Computed values

1. calcium diantimonide [Cmcm], neutral calcium-site vacancy, 30-atom supercell, Ca-rich conditions: SevenNet-l3i5 (machine-learned potential) formation enthalpy 2.57 eV
2. 2H-SiC [P63mc], (10-10) surface, 8.0 Å film, hydrogen-capped: RPBE electron affinity 1.89 eV
3. Ag1 Al3 Cu1 [P3m1]: SCAN DOS near E_F (about ±0.2 eV) 0.265 states/eV per atom
4. Cd1 Te2 Zn1 [P3m1], (11-20) surface, 4.5 Å thick layer: PET-MAD-S 1.6 (machine-learned potential) surface energy per unit area 0.23 J m⁻²
5. rutile-type zinc fluoride, (001) surface, 6.3 Å thick layer: DFT-LDA electron affinity 3.89 eV
6. Al3 Ga1 In1 Sb5 [Cm]: GGA-PBEsol conduction-band effective mass 0.05 m0
7. Co1 Cu1 O8 Rh4 [F-43m]: GGA-PBE (remark: doubtful: it includes the strain energy of another functional's geometry) formation energy -0.80 eV/atom
8. Al2 As4 Ga2 In1 Sb1 [Cm]: SevenNet-l3i5 (machine-learned potential) volume 26.2 Å^3/atom